Computed values

F in an interstitial site at the commensurate B20 CoSi(001)/TiN(111) interface with Ti termination on the TiN side, one solute atom per 1.15 nm², matched at 6:15 surface cells, rotated by 0°, TiN strained by 1.5% and -2.4% | PBEsol (remark: the same calculation in r2SCAN missed its lab check; an idealized interface, with no sites tried inside the TiN; the interface was relaxed in a higher electronic state; the conductor would break within itself first) | solute-induced change in the work of separation per solute atom in the Rice-Wang model, solute on the CoSi side after fracture (negative = embrittling): -1.75 eV
ruthenium in P6<sub>3</sub>/mmc, vacancy-assisted Ti migration, on Ru's site, paired with a vacancy of Ru | PBEsol on r²SCAN geometries (remark: not checked against measurements) | 3D migration barrier: 2.34 eV | energy of the highest solute–vacancy exchange transition state above the lowest-energy solute–vacancy pair: 0.73 eV | E<sub>b</sub>(solute–vacancy), with E<sub>b</sub> > 0 for attraction: 0.10 eV
wurtzite GaN in P63mc, Mn on Ga's site, charge -1, 5 unpaired electrons, no free-carrier scattering, 1e20 defects/cm³ | HSE06 (partly with r²SCAN force constants) + T-matrix and Boltzmann transport (remark: the same calculation in r2SCAN missed its lab check on dopants that give free carriers; the defect's scattering is probably a little low; leaves out scattering by the defect's spin or reorientation) | average inverse relaxation time for phonon-defect scattering at 1 THz: 0.037 ns⁻¹ | average inverse relaxation time for phonon-defect scattering at 1.5 THz: 0.18 ns⁻¹ | average inverse relaxation time for phonon-defect scattering at 2 THz: 0.57 ns⁻¹ | average inverse relaxation time for phonon-defect scattering at 3 THz: 3.1 ns⁻¹ | average inverse relaxation time for phonon-defect scattering at 4 THz: 17 ns⁻¹ | average inverse relaxation time for phonon-defect scattering at 6 THz: 22 ns⁻¹
single gas-phase pair of neutral Ar and Kr atoms, lowest electronic state found, spin-unrestricted | scalar-relativistic r²SCAN | ⟨S**2⟩ at r = 1.1 Å: 2.00 | ⟨S**2⟩ at r = 1.2 Å: 0.00 | ⟨S**2⟩ at r = 1.3 Å: 0.00 | ⟨S**2⟩ at r = 1.4 Å: 2.00 | ⟨S**2⟩ at r = 1.5 Å: 0.00 | ⟨S**2⟩ at r = 1.6 Å: 0.00